Calculated properties

dissociative electron capture by B(CF3)2 in the gas phase giving B(CF3) + CF3⁻ by PBE0-D3(BJ)//ωB97X-D3(BJ) (remark: not checked against measurements) -> thermochemical threshold at 0 K 1.96 eV